DFT results

crystal & space group & case & method & result \\
\hline
InB₇N₈ & Amm2 & at 4 GPa & rev-vdW-DF2 & longest N–X distance (X = first-shell neighbor) 1.570 Å; relative volume change -7.768 % \\
SnMg₄GeSi₂N₈ & P1 & -1% uniaxial strain along [001] & GGA-PBEsol & longest N–X distance (X = first-shell neighbor) 2.109 Å; mean lateral strain ε_lat 0.327 % \\
Si₅GeN₈ & Pm & -1.5% uniaxial strain along [100] & GGA-PBEsol & longest N–X distance (X = first-shell neighbor) 1.829 Å; mean lateral strain ε_lat 0.420 % \\
In₂Sc₅N₇ & C2/m & -1.5% biaxial strain in the (001) plane & r²SCAN & longest N–X distance (X = first-shell neighbor) 2.329 Å; strain along the (001) plane normal 0.844 % \\
Sn₂GeSi₃N₈ & Pm & -2.4% uniaxial strain along [001] & r²SCAN & longest N–X distance (X = first-shell neighbor) 2.036 Å \\
Al₃Y₂Sc₃N₈ & Cm & -0.8% biaxial strain in the (010) plane & r²SCAN & longest N–X distance (X = first-shell neighbor) 2.382 Å; strain along the (010) plane normal 0.608 % \\
Zr₃Hf₃C₂N₂ & Pm & +1.6% biaxial strain in the (010) plane & LDA & longest N–X distance (X = first-shell neighbor) 2.345 Å; strain along the (010) plane normal -0.732 % \\
AlGa₅N₂P₄ & Cm & -1% uniaxial strain along [010] & GGA-PBEsol & longest N–X distance (X = first-shell neighbor) 2.073 Å; mean lateral strain ε_lat 0.221 % \\
SnGe₃Si₂N₈ & Pm & +0.5% biaxial strain in the (001) plane & GGA-PBE & longest N–X distance (X = first-shell neighbor) 2.023 Å; strain along the (001) plane normal -0.302 % \\
Ti₂N₂ClBr & Pmm2 & +0.75% biaxial strain in the (001) plane & PBE+D3(BJ) & longest N–X distance (X = first-shell neighbor) 2.014 Å; strain along the (001) plane normal -0.610 % \\
NbTaCN & Pmm2 & +2% uniaxial strain along [010] & GGA-PBE & longest N–X distance (X = first-shell neighbor) 2.284 Å; mean lateral strain ε_lat -0.301 % \\
In₃ScY₂N₆ & C2 & +2.4% uniaxial strain along [001] & r²SCAN & longest N–X distance (X = first-shell neighbor) 2.514 Å; mean lateral strain ε_lat -0.514 % \\
Co₂Mn₂N & Cmmm & - & GGA-PBEsol & longest N–X distance (X = first-shell neighbor) 1.915 Å \\
AlB5N6 & Amm2 & at 6 GPa & rev-vdW-DF2 & longest N–X distance (X = first-shell neighbor) 1.535 Å; relative volume change -10.83 % \\
Mo₂W₃N₅ & Amm2 & +1.6% biaxial strain in the (100) plane & GGA-PBEsol & longest N–X distance (X = first-shell neighbor) 2.226 Å; strain along the (100) plane normal -1.030 % \\
Al₆GaInN₈ & Pm & +1.2% uniaxial strain along [010] & GGA-PBEsol & longest N–X distance (X = first-shell neighbor) 2.140 Å; mean lateral strain ε_lat -0.307 % \\